Computed values

Within PBEsol on rescaled r2SCAN geometries, cleavage fracture on (111) planes in cubic BeSe (F$\bar{4}$3m, no. 216) (cleaved between atomic layers 2.24 Å apart, one surface Be-terminated and the other Se-terminated) (remark: not checked against measurements) is found to have a rigid-block cohesive strength estimated at the separation of maximum traction in r2SCAN of 18.8 GPa.